DFT results

Crystal	Symmetry	Method	Bulk modulus B0 [GPa]
WMo2Si6	C222	PET-OMat-S (machine-learned potential)	203
Ge1 N8 Si4 Zr1	Pm	GFN1-xTB (tight binding)	126
Al2 Ga2 In3 O12 Sc1	R3	MACE-MPA-0+D3(BJ) (machine-learned potential)	172
Ga2 Li2 S1 Se3	Cm	DFT-PBEsol	39
Ge1 Ni1 Ru1 Si1	P21	PET-OMat-S (machine-learned potential)	177
Al2 As1 In1 P2	P3m1	MACE-MPA-0 (machine-learned potential)	78
Co1 Ni1 Pt2	Pmmm	PET-OMat-S (machine-learned potential)	189
In1 N3 Sc1 Y1	I4mm	SevenNet-l3i5 (machine-learned potential)	155
Hf1 N5 Ti1 Zr3	Imm2	PET-MAD-S 1.6 (machine-learned potential)	217
MgZnSi2O6	R3	DFT-PBE	184
ordered Cd0.25Hg0.75Te	P-43m	Stillinger-Weber (force field)	42
NbSiC2	P3m1	DFT-PBE	194
Ag3 As2 Ca3 P1	P-62m	DFT-PBEsol	72
Ga4AlP4As	Cm	GFN1-xTB (tight binding)	67
PtAu	P4/mmm	PET-MAD-S 1.6 (machine-learned potential)	172
Na3AuO	Pm-3m	MACE-MPA-0 (machine-learned potential)	35
Ni2GeSi	P21	PET-OMat-S (machine-learned potential)	145
L12 PtAu3	-	DFT-r2SCAN	180
As1 Co4 Sb3 Ti4	P-43m	DFT-PBEsol	161
cubic strontium hafnium oxide	-	DFT-PBEsol	176
Ba1 F6 Li2 Sr1	P4/mmm	DFT-PBEsol	81
Al2 Ga1 O6 Sc1	R3	MACE-MPA-0 (machine-learned potential)	200
Al8 As5 Bi2 Sb1	I-42m	PET-OMAD-S (machine-learned potential)	57
Al1 F12 Y3	Im-3m	SevenNet-l3i5 (machine-learned potential)	81